Calculated properties

- BN (F-43m), Cu on B's site, charge -1, spin 1/2, about Cs symmetry, nucleus: B with 4 N at 1.51 to 1.59 Å, 2.57 Å from the atom with the most spin, mean of 2 alike: r²SCAN on HSE06 geometries quadrupole coupling eQVzz/h of ¹¹B -0.58 MHz, net spin on the atom (in its Voronoi cell) 0.002 electrons